First-principles data

Within r2SCAN, NiIrSn2 in Pmma is found to have an imaginary part of the interband dielectric function at 3 eV of 11 and an imaginary part of the interband dielectric function at 5 eV of 9.2. Within r2SCAN, Sr2Zn5Sn in Cmcm is found to have an imaginary part of the interband dielectric function at 0.5 eV of 68, an imaginary part of the interband dielectric function at 0.75 eV of 53, an imaginary part of the interband dielectric function at 1 eV of 41, an imaginary part of the interband dielectric function at 1.25 eV of 28, an imaginary part of the interband dielectric function at 1.5 eV of 20 and an imaginary part of the interband dielectric function at 2 eV of 21. Within r2SCAN, Nb4RuIr3 in Pmmm is found to have an imaginary part of the interband dielectric function at 0.5 eV of 58, an imaginary part of the interband dielectric function at 0.75 eV of 28, an imaginary part of the interband dielectric function at 1 eV of 16, an imaginary part of the interband dielectric function at 1.25 eV of 8.5, an imaginary part of the interband dielectric function at 1.5 eV of 8.1 and an imaginary part of the interband dielectric function at 2 eV of 29. Rb3K2BaBr6 in C2/m was studied in r2SCAN+rVV10, where its imaginary part of the interband dielectric function at 0.5 eV equals 0.55, its imaginary part of the interband dielectric function at 0.75 eV equals 0.24, its imaginary part of the interband dielectric function at 1 eV equals 0.23, its imaginary part of the interband dielectric function at 1.25 eV equals 1.4, its imaginary part of the interband dielectric function at 1.5 eV equals 0.91 and its imaginary part of the interband dielectric function at 2 eV equals 0.26.